Computed values

With r²SCAN, we obtain for an In atom (neighbours O at 2.17, 2.17, 2.20, 2.20 and 2.20 Å; H at 1.94 Å; nearest metal Zn at 2.99 Å; 1.94 Å from the defect) at an O vacancy holding one H (charge 0; as H on metal; the missing O was bonded to 2 In and 1 Ga; nearest metals Ga at 1.7 Å, In at 2.0 Å, In at 2.4 Å, Ga at 3.3 Å and Zn at 3.4 Å) in a-InGaZnO4 model prepared by cooling at 3 K/ps (remark: a learned potential made the glass; it may ionize in a larger cell; this form is never the stable one in HSE06) a net s spin on the atom (in its PAW sphere) of 0.016 electrons, a net p spin on the atom (in its PAW sphere) of 0.016 electrons and a net d spin on the atom (in its PAW sphere) of 0.004 electrons.